Calculated properties

Calculations on La on Hf's site next to Ta on Hf's site in HfO2 (Pca21) (charge -1, spin 1/2, about C1 symmetry, nucleus: O with 2 Hf at 2.06 to 2.16 Å, 1 Ta at 2.17 Å and 1 La at 2.89 Å, 2.17 Å from the atom with the most spin) with HSE (remark: the electron may be partly the host's own) yield a ¹⁷O principal hyperfine coupling constant (smallest in magnitude) of 5.00 MHz, an oxygen-17 hyperfine interaction tensor eigenvalue with the middle absolute value of 6.60 MHz, an oxygen-17 hyperfine interaction tensor eigenvalue farthest from zero of -7.00 MHz and a core spin-polarisation contribution to A_iso(¹⁷O) of 1.75 MHz.